When monoclinic Ag2Mg3Cl8 in C2/m is calculated with r²SCAN shifted to the HSE06 gap, the index of refraction at 589 nm almost perpendicular to the ab-plane is 1.76, the refractive index along the b axis at 589 nm is 1.78 and the n (λ = 589 nm, E at 9° to a) is 1.79.
When Mn6RuIr in P4/m is calculated with DFT-r2SCAN, the CIE 1976 lightness is 81, the CIELAB red-green coordinate a* is 0.00, the color parameter b* is 2 and the chroma C* is 2.
When SmGa2 in P6/mmm is calculated with DFT-r2SCAN, the Sm 5d PDOS per atom integrated over occupied states is 2.0, the occupied Sm 5d band center relative to the Fermi level is -1.88 eV, the Ga 4s PDOS per atom integrated over occupied states is 1.0, the occupied Ga 4s band center relative to the Fermi level is -7.05 eV, the Ga 4p PDOS per atom integrated over occupied states is 2.3 and the occupied Ga 4p band center relative to the Fermi level is -2.62 eV.
When tetragonal HfRhPtGa in I-4m2 is calculated with DFT-r2SCAN, the Ga 4s PDOS per atom integrated over occupied states is 1.1, the occupied Ga 4s band center relative to the Fermi level is -7.74 eV, the Ga 4p PDOS per atom integrated over occupied states is 2.4 and the occupied Ga 4p band center relative to the Fermi level is -4.14 eV.
We ran DFT-HSE06 on monoclinic C40H32N2O2 in C2 and found that its calculated Eg is 2.85 eV.
When Mg2AuIn2 in I4/mmm is calculated with DFT-r2SCAN, the interband contribution to ε2 at 0.5 eV is 98, the interband contribution to ε2 at 0.75 eV is 62, the interband contribution to ε2 at 1 eV is 44, the interband contribution to ε2 at 1.25 eV is 44, the interband contribution to ε2 at 1.5 eV is 35 and the interband contribution to ε2 at 2 eV is 12.
We ran DFT-r2SCAN on orthorhombic YNi12B6 in Cmc21 and found that its Y 4d PDOS at EF (states/eV/Y atom) is 0.46, its Ni 3d PDOS at EF (states/eV/Ni atom) is 0.48 and its B 2p PDOS at EF (states/eV/B atom) is 0.24.
We ran DFT-r2SCAN on triclinic HfZr6Zn2 in P-1 and found that its compression modulus is 95 GPa.
When monoclinic V2Ni8Rh in C2/m is calculated with DFT-r2SCAN, the spontaneous magnetization is 0.26 T and the spin polarization P at the Fermi energy is -30 %.
When tetragonal SrTiRhP2 in I-4m2 is calculated with DFT-r2SCAN, the optical dielectric constant (real part, 633 nm) is 8.8 and the ε2 at 633 nm is 8.8.
We ran r²SCAN+rVV10 on hexagonal Eu4OBr6 in P63mc and found that its mean atoms-in-molecules (AIM) basin volume for Eu is 20.2 Å³, its mean atoms-in-molecules (AIM) basin volume for O is 15.0 Å³ and its mean atoms-in-molecules (AIM) basin volume for Br is 34.6 Å³.
We ran r²SCAN+rVV10 on triclinic BaAg2RuBr8 in P-1 and found that its nearest-neighbour Ru–Br distance is 2.44 Å, its nearest-neighbour Ag–Br distance is 2.78 Å and its nearest-neighbour Ba–Br distance is 3.22 Å.
We ran DFT-r2SCAN on cubic HfZrCoIr in F-43m and found that its shear modulus μ is 73.9 GPa, its Young's modulus (Y) is 195 GPa, its Poisson's ratio is 0.32, its density is 12.7 g/cm3, its bulk modulus of elasticity is 177 GPa and its universal anisotropy index A^U is 0.00.
When monoclinic InNb(PO4)2 in C2/m is calculated with DFT-r2SCAN, the electron effective mass along b is 0.71 mₑ, the effective mass of electrons in the [10−1] direction is 4.1 mₑ and the effective mass of electrons in the [101] direction is 5.5 mₑ.
When cubic ZrIrPdZn in F-43m is calculated with DFT-r2SCAN, the optical dielectric constant (real part, 633 nm) is -1.0 and the ε2 at 633 nm is 12.
When TcOs in P-6m2 is calculated with DFT-r2SCAN, the optical dielectric constant (real part, 633 nm) is 16 and the ε2 at 633 nm is 24.
When orthorhombic Mg6PdCu2 in Immm is calculated with DFT-r2SCAN, the plasma energy ħω_p is 5.16 eV, the r.m.s. Fermi speed is 6.86 ×10⁵ m/s, the bulk resistivity × electron mean free path is 13.8 ×10⁻¹⁶ Ω m², the lowest Drude plasma frequency is 4.86 eV, the highest plasma frequency ωp in any direction is 5.32 eV and the ρ0λ along the best axis is 13.2 ×10⁻¹⁶ Ω m².
We ran DFT-r2SCAN on monoclinic PdCuGa6 in C2/m and found that its modulus of the copper nuclear quadrupole coupling e²Qq/h is 15.9 MHz and its max. NQR freq. (Cu) is 8.03 MHz.
When trigonal Sr6RhPt in P-31c is calculated with DFT-r2SCAN, the DOS at EF is 0.59 per eV per atom.
When orthorhombic Sr3YNi2O8 in Amm2 is calculated with r²SCAN+U, the plasma energy ħω_p is 2.35 eV, the r.m.s. Fermi speed is 6.16 ×10⁵ m/s, the bulk resistivity × electron mean free path is 57.0 ×10⁻¹⁶ Ω m², the lowest Drude plasma frequency is 0.51 eV, the highest plasma frequency ωp in any direction is 2.94 eV and the ρ0λ along the best axis is 36.5 ×10⁻¹⁶ Ω m².
We ran DFT-r2SCAN on tetragonal Ba3TiO5 in I4/mcm and found that its compression modulus is 75 GPa.
When hexagonal La3AuSiSe7 in P63 is calculated with r²SCAN+rVV10, the average Bader charge of La is 1.86 e, the average Bader charge of Au is -0.15 e, the average Bader charge of Si is 2.24 e and the average Bader charge of Se is -1.09 e.
When tetragonal Sc3Co2Ni in P4/mmm is calculated with DFT-r2SCAN, the unscreened Drude plasma energy is 4.82 eV, the smallest principal Drude plasma energy ħω_p is 4.53 eV, the first (lowest) plasmon energy is 13.59 eV, the solar absorptivity of the opaque material is 48 %, the T_lum (film thickness 10 nm) is 33 % and the spectral width of the indefinite-permittivity range is 0.00 eV.
We ran DFT-r2SCAN on tetragonal LaPd2Zn2 in I4/mmm and found that its interband contribution to ε2 at 3 eV is 11 and its interband contribution to ε2 at 5 eV is 5.6.